First-principles data

According to PBEsol, Ir₃Zn (I4/mmm) has a directionally averaged resistivity–mean free path product of 10.15 10⁻¹⁶ Ω m², a basal-plane ρλ of 9.085 10⁻¹⁶ Ω m², a c-axis resistivity–mean free path product of 13.25 10⁻¹⁶ Ω m², a νH of 0.303, a longitudinal acoustic velocity (polycrystalline average) of 5.064 km/s and a polycrystalline shear wave velocity of 2.690 km/s.
According to r2SCAN, TiV₃C₂ (P3m1) (lattice fixed to that of TiTa₃C₂) has a directionally averaged resistivity–mean free path product of 23.03 10⁻¹⁶ Ω m², a basal-plane ρλ of 19.46 10⁻¹⁶ Ω m² and a c-axis resistivity–mean free path product of 36.39 10⁻¹⁶ Ω m².
At the PBEsol level, Ti₃Ni₂Ga (P4/mmm) (lattice fixed to that of Sc₃Ni₂Ga) shows a directionally averaged resistivity–mean free path product of 10.38 10⁻¹⁶ Ω m², a basal-plane ρλ of 9.487 10⁻¹⁶ Ω m² and a c-axis resistivity–mean free path product of 12.78 10⁻¹⁶ Ω m².
According to PBEsol, YRhAu₂ (I4/mmm) has a directionally averaged resistivity–mean free path product of 26.42 10⁻¹⁶ Ω m², a basal-plane ρλ of 31.18 10⁻¹⁶ Ω m², a c-axis resistivity–mean free path product of 20.24 10⁻¹⁶ Ω m², a νH of 0.330, a longitudinal acoustic velocity (polycrystalline average) of 4.072 km/s and a polycrystalline shear wave velocity of 2.050 km/s.
At the PBEsol level, CaPdAuAg (I-4m2) shows a directionally averaged resistivity–mean free path product of 15.19 10⁻¹⁶ Ω m², a basal-plane ρλ of 16.78 10⁻¹⁶ Ω m², a c-axis resistivity–mean free path product of 12.77 10⁻¹⁶ Ω m², a νH of 0.330, a longitudinal acoustic velocity (polycrystalline average) of 3.809 km/s and a polycrystalline shear wave velocity of 1.919 km/s.
At the PBEsol level, YHfZr2 (P4/mmm) shows a directionally averaged resistivity–mean free path product of 7.299 10⁻¹⁶ Ω m², a basal-plane ρλ of 7.070 10⁻¹⁶ Ω m², a c-axis resistivity–mean free path product of 7.805 10⁻¹⁶ Ω m², a νH of 0.302, a longitudinal acoustic velocity (polycrystalline average) of 4.064 km/s and a polycrystalline shear wave velocity of 2.163 km/s.
At the PBEsol level, Y2SbTe (R3m) shows a directionally averaged resistivity–mean free path product of 21.95 10⁻¹⁶ Ω m², a basal-plane ρλ of 17.46 10⁻¹⁶ Ω m², a c-axis resistivity–mean free path product of 45.13 10⁻¹⁶ Ω m², a νH of 0.269, a longitudinal acoustic velocity (polycrystalline average) of 4.253 km/s and a polycrystalline shear wave velocity of 2.390 km/s.
At the PBEsol level, Ti2Pt (I4/mmm) shows a directionally averaged resistivity–mean free path product of 10.54 10⁻¹⁶ Ω m², a basal-plane ρλ of 9.260 10⁻¹⁶ Ω m², a c-axis resistivity–mean free path product of 14.54 10⁻¹⁶ Ω m², a νH of 0.304, a longitudinal acoustic velocity (polycrystalline average) of 5.223 km/s and a polycrystalline shear wave velocity of 2.772 km/s.
According to PBEsol, ZrSiSb₂ (Amm2) has a directionally averaged resistivity–mean free path product of 57.83 10⁻¹⁶ Ω m².
At the PBEsol level, V₂NiCu (P4/mmm) shows a directionally averaged resistivity–mean free path product of 6.637 10⁻¹⁶ Ω m², a basal-plane ρλ of 5.837 10⁻¹⁶ Ω m², a c-axis resistivity–mean free path product of 9.142 10⁻¹⁶ Ω m², a νH of 0.345, a longitudinal acoustic velocity (polycrystalline average) of 6.161 km/s and a polycrystalline shear wave velocity of 2.995 km/s.
At the r2SCAN level, TaMoCN (Pmm2) (remark: doubtful) shows a directionally averaged resistivity–mean free path product of 57.28 10⁻¹⁶ Ω m².
At the PBEsol level, WNi₂Au (P4/mmm) shows a directionally averaged resistivity–mean free path product of 8.510 10⁻¹⁶ Ω m², a basal-plane ρλ of 7.764 10⁻¹⁶ Ω m², a c-axis resistivity–mean free path product of 10.53 10⁻¹⁶ Ω m², a νH of 0.342, a longitudinal acoustic velocity (polycrystalline average) of 4.681 km/s and a polycrystalline shear wave velocity of 2.294 km/s.
At the PBEsol level, ZrIr2Pt (P4/mmm) shows a directionally averaged resistivity–mean free path product of 10.59 10⁻¹⁶ Ω m², a basal-plane ρλ of 9.768 10⁻¹⁶ Ω m², a c-axis resistivity–mean free path product of 12.74 10⁻¹⁶ Ω m², a νH of 0.253, a longitudinal acoustic velocity (polycrystalline average) of 5.300 km/s and a polycrystalline shear wave velocity of 3.048 km/s.
At the PBEsol level, VCuAl (I4mm) shows a directionally averaged resistivity–mean free path product of 13.80 10⁻¹⁶ Ω m², a basal-plane ρλ of 11.87 10⁻¹⁶ Ω m², a c-axis resistivity–mean free path product of 20.50 10⁻¹⁶ Ω m², a νH of 0.297, a longitudinal acoustic velocity (polycrystalline average) of 6.521 km/s and a polycrystalline shear wave velocity of 3.502 km/s.
According to PBEsol, CaPdZnGe (R3m) has a directionally averaged resistivity–mean free path product of 14.04 10⁻¹⁶ Ω m², a basal-plane ρλ of 12.91 10⁻¹⁶ Ω m², a c-axis resistivity–mean free path product of 17.04 10⁻¹⁶ Ω m², a νH of 0.323, a longitudinal acoustic velocity (polycrystalline average) of 4.158 km/s and a polycrystalline shear wave velocity of 2.128 km/s.
At the PBEsol level, Pd₂AgB (R3m) shows a directionally averaged resistivity–mean free path product of 12.69 10⁻¹⁶ Ω m², a basal-plane ρλ of 13.61 10⁻¹⁶ Ω m², a c-axis resistivity–mean free path product of 11.19 10⁻¹⁶ Ω m², a νH of 0.394, a longitudinal acoustic velocity (polycrystalline average) of 4.330 km/s and a polycrystalline shear wave velocity of 1.815 km/s.
At the PBEsol level, LaYAgAl (P4mm) shows a directionally averaged resistivity–mean free path product of 18.15 10⁻¹⁶ Ω m², a basal-plane ρλ of 17.24 10⁻¹⁶ Ω m², a c-axis resistivity–mean free path product of 20.32 10⁻¹⁶ Ω m², a νH of 0.309, a longitudinal acoustic velocity (polycrystalline average) of 3.989 km/s and a polycrystalline shear wave velocity of 2.099 km/s.
At the PBEsol level, MoRh₂Cu (I4/mmm) shows a directionally averaged resistivity–mean free path product of 9.317 10⁻¹⁶ Ω m², a basal-plane ρλ of 10.33 10⁻¹⁶ Ω m², a c-axis resistivity–mean free path product of 7.786 10⁻¹⁶ Ω m², a νH of 0.320, a longitudinal acoustic velocity (polycrystalline average) of 6.082 km/s and a polycrystalline shear wave velocity of 3.127 km/s.
At the PBEsol level, BaMgAu (P-6m2) shows a directionally averaged resistivity–mean free path product of 16.71 10⁻¹⁶ Ω m², a basal-plane ρλ of 15.14 10⁻¹⁶ Ω m², a c-axis resistivity–mean free path product of 21.09 10⁻¹⁶ Ω m² and a νH of 0.413.
According to PBEsol, MoRu2Cu (I4/mmm) has a directionally averaged resistivity–mean free path product of 6.486 10⁻¹⁶ Ω m², a basal-plane ρλ of 6.782 10⁻¹⁶ Ω m², a c-axis resistivity–mean free path product of 5.966 10⁻¹⁶ Ω m², a νH of 0.345, a longitudinal acoustic velocity (polycrystalline average) of 6.051 km/s and a polycrystalline shear wave velocity of 2.941 km/s.
According to PBEsol, Sr2PtAu (P4/mmm) has a directionally averaged resistivity–mean free path product of 15.44 10⁻¹⁶ Ω m², a basal-plane ρλ of 15.01 10⁻¹⁶ Ω m², a c-axis resistivity–mean free path product of 16.38 10⁻¹⁶ Ω m², a νH of 0.304, a longitudinal acoustic velocity (polycrystalline average) of 3.001 km/s and a polycrystalline shear wave velocity of 1.592 km/s.
At the PBEsol level, BaAuSn (P-6m2) (remark: doubtful: it relaxed to a cell whose proportions differ from the given one's by over 8%) shows a directionally averaged resistivity–mean free path product of 23.50 10⁻¹⁶ Ω m², a basal-plane ρλ of 35.03 10⁻¹⁶ Ω m², a c-axis resistivity–mean free path product of 14.17 10⁻¹⁶ Ω m², a νH of 0.302, a longitudinal acoustic velocity (polycrystalline average) of 2.808 km/s and a polycrystalline shear wave velocity of 1.497 km/s.
According to PBEsol, TiCu₂Ge (P4/mmm) has a directionally averaged resistivity–mean free path product of 11.74 10⁻¹⁶ Ω m², a basal-plane ρλ of 11.38 10⁻¹⁶ Ω m², a c-axis resistivity–mean free path product of 12.54 10⁻¹⁶ Ω m², a νH of 0.310, a longitudinal acoustic velocity (polycrystalline average) of 5.509 km/s and a polycrystalline shear wave velocity of 2.889 km/s.
At the PBEsol level, Zr₂GaC (R-3m) shows a directionally averaged resistivity–mean free path product of 17.05 10⁻¹⁶ Ω m², a basal-plane ρλ of 13.32 10⁻¹⁶ Ω m², a c-axis resistivity–mean free path product of 38.82 10⁻¹⁶ Ω m², a νH of 0.246, a longitudinal acoustic velocity (polycrystalline average) of 6.075 km/s and a polycrystalline shear wave velocity of 3.526 km/s.
According to PBEsol, ScCuGa₂ (R-3m) has a directionally averaged resistivity–mean free path product of 12.47 10⁻¹⁶ Ω m², a basal-plane ρλ of 11.88 10⁻¹⁶ Ω m², a c-axis resistivity–mean free path product of 13.85 10⁻¹⁶ Ω m², a νH of 0.275, a longitudinal acoustic velocity (polycrystalline average) of 5.027 km/s and a polycrystalline shear wave velocity of 2.802 km/s.
At the PBEsol level, BaNiSn₂ (R-3m) shows a directionally averaged resistivity–mean free path product of 18.99 10⁻¹⁶ Ω m², a basal-plane ρλ of 15.57 10⁻¹⁶ Ω m², a c-axis resistivity–mean free path product of 33.85 10⁻¹⁶ Ω m², a νH of 0.270, a longitudinal acoustic velocity (polycrystalline average) of 3.799 km/s and a polycrystalline shear wave velocity of 2.133 km/s.
According to PBEsol, Sr2MgAg (P4mm) has a directionally averaged resistivity–mean free path product of 21.12 10⁻¹⁶ Ω m², a basal-plane ρλ of 23.34 10⁻¹⁶ Ω m², a c-axis resistivity–mean free path product of 17.74 10⁻¹⁶ Ω m², a νH of 0.257, a longitudinal acoustic velocity (polycrystalline average) of 3.289 km/s and a polycrystalline shear wave velocity of 1.882 km/s.
According to PBEsol, RhCu2In (I-4m2) has a directionally averaged resistivity–mean free path product of 10.29 10⁻¹⁶ Ω m², a basal-plane ρλ of 13.99 10⁻¹⁶ Ω m², a c-axis resistivity–mean free path product of 6.733 10⁻¹⁶ Ω m², a νH of 0.367, a longitudinal acoustic velocity (polycrystalline average) of 4.729 km/s and a polycrystalline shear wave velocity of 2.169 km/s.
According to PBEsol, HfTiMoZn (P4mm) has a directionally averaged resistivity–mean free path product of 9.579 10⁻¹⁶ Ω m², a basal-plane ρλ of 8.106 10⁻¹⁶ Ω m², a c-axis resistivity–mean free path product of 15.05 10⁻¹⁶ Ω m², a νH of 0.350, a longitudinal acoustic velocity (polycrystalline average) of 4.526 km/s and a polycrystalline shear wave velocity of 2.177 km/s.
According to PBEsol, Cu₂AuIn (P4/mmm) has a directionally averaged resistivity–mean free path product of 8.381 10⁻¹⁶ Ω m², a basal-plane ρλ of 8.321 10⁻¹⁶ Ω m², a c-axis resistivity–mean free path product of 8.505 10⁻¹⁶ Ω m², a νH of 0.381, a longitudinal acoustic velocity (polycrystalline average) of 3.917 km/s and a polycrystalline shear wave velocity of 1.719 km/s.
According to PBEsol, ZrVW₂ (P4/mmm) has a directionally averaged resistivity–mean free path product of 5.658 10⁻¹⁶ Ω m², a basal-plane ρλ of 4.872 10⁻¹⁶ Ω m², a c-axis resistivity–mean free path product of 8.349 10⁻¹⁶ Ω m², a νH of 0.416, a longitudinal acoustic velocity (polycrystalline average) of 4.377 km/s and a polycrystalline shear wave velocity of 1.660 km/s.
According to PBEsol, AuAg₂Sn (I-4m2) has a directionally averaged resistivity–mean free path product of 14.44 10⁻¹⁶ Ω m², a basal-plane ρλ of 13.17 10⁻¹⁶ Ω m², a c-axis resistivity–mean free path product of 17.90 10⁻¹⁶ Ω m², a νH of 0.408, a longitudinal acoustic velocity (polycrystalline average) of 3.355 km/s and a polycrystalline shear wave velocity of 1.320 km/s.